Calculated properties

With r2SCAN meta-GGA, we obtain for the (101) surface of K2NiF4-type Ca2GeO4 (I4/mmm) a surface energy per unit area of 1.25 J m⁻².
Calculations on the (101) surface of ZnAu2SiS4 (P-42c) with r2SCAN+rVV10 yield a surface energy per unit area of 0.35 J m⁻².
Calculations on the (010) surface of BaTi3O7 (P21/m) with r2SCAN meta-GGA yield a surface energy per unit area of 0.76 J m⁻².
Calculations on the (01-12) face of rhombohedral Ga8Si48Te7 (R3m) with r2SCAN+D4 (remark: may be polar) yield a surface energy per unit area of 1.23 J m⁻².
With r2SCAN+rVV10, we obtain for the (041) face of monoclinic LiMg2CdAlS5 (C2) a surface energy per unit area of 0.78 J m⁻².
Experimentally, TiO2 (rutile, P42/mnm) has a mean surface energy of 2.2 J/m² (anhydrous surface). Calculations on the (101) face of baddeleyite TiO2 with r2SCAN meta-GGA yield a surface energy per unit area of 1.11 J m⁻².
Calculations on the (01-11) face of trigonal GdW3(N3)24 (P3) with r2SCAN+rVV10 (remark: perhaps lowered by a distortion) yield a surface energy per unit area of 0.13 J m⁻².
With r2SCAN+rVV10, we obtain for the (0001) face of hexagonal BaAuBi (P6_3/mmc) a surface energy per unit area of 0.84 J m⁻².
Calculations on the (411) face of cubic HfMo7 (Im-3m) with r2SCAN meta-GGA yield a surface energy per unit area of 3.19 J m⁻².
With r2SCAN meta-GGA, we obtain for the (0001) face of rhombohedral WMo2C2O2 (R-3m) a surface energy per unit area of 10.21 J m⁻².
Calculations on the (01-11) face of trigonal InTe2 (P-3m1) with rev-vdW-DF2 yield a surface energy per unit area of 0.36 J m⁻².
Calculations on the (01-13) face of trigonal Ni3Ru2Al6 (P-3m1) (non-spin-polarized) with r2SCAN meta-GGA yield a surface energy per unit area of 2.11 J m⁻².
Calculations on the (102) surface of Ru2AlSi2 (P4/mmm) with r2SCAN meta-GGA yield a surface energy per unit area of 2.07 J m⁻².
With r2SCAN+rVV10, we obtain for the (121) surface of P4S3I2 (Pnma) a surface energy per unit area of 0.17 J m⁻².
Calculations on the (103) face of orthorhombic Tl2ThTe3 (Fddd) with r2SCAN+rVV10 yield a surface energy per unit area of 0.41 J m⁻².
Calculations on the (11-23) face of hexagonal Hf7N (P6_3/mmc) with r2SCAN meta-GGA yield a surface energy per unit area of 2.15 J m⁻².